Simulation summary

Ti8Mo4NiRh3 (space group Pm-3m) by MS-PBEl (remark: doubtful: it includes the strain energy of another functional's geometry) -> ΔH_mix relative to Ti2MoNi (Fm-3m) and Ti2MoRh (Fm-3m) -3.972 meV/atom